First-principles data

r²SCAN predicts that the (11-20) surface of IrCuGa3 (space group P3m1) has a surface energy of 1.20 J/m².